Computed values

| compound | symmetry | theory | volume [Å³ per atom] |
|---|---|---|---|
| Rb2Te2 | Immm, orthorhombic | r²SCAN+rVV10 | 45.6 |
| CsScTe2 | P6_3/mmc, hexagonal | GGA-PBE | 36.5 |